Computed values

PBEsol gives CrNi2Pd (P4/mmm) (remark: without LO-TO splitting) a maximum zone-center phonon frequency (no LO-TO splitting) of 266 cm^-1.
HSE06 gives Y2ZnGeO6 (R3) an E_form of -2.7 eV atom⁻¹.
rev-vdW-DF2 gives Sb2S2Te (R-3m) (-0.75% equibiaxial strain in (0001)) a mean atomic volume of 27 Å³/atom.
revTPSS predicts that Ti3Nb2AlRu6 (C2/m) (remark: doubtful: it includes the strain energy of another functional's geometry) has a mixing enthalpy with respect to P4/mmm TiNbRu2 and P4/mmm TiAlRu2 of -62.71 meV atom⁻¹.